DFT results

formula	case	method	energy relative to the unstrained cell [meV/atom]	uniaxial stress, positive in tension [GPa]
β-BeO	uniaxial strain ε = -3% along [100]	r2SCAN	5.908	-8.314